Calculated properties

formula & symmetry & functional & volume [Å³/atom] \\
\hline
PbSn7O16 & Cmmm & r2SCAN+rVV10 & 12 \\
RbSrFe$_4$P$_4$ & P4/mmm & r2SCAN meta-GGA & 19 \\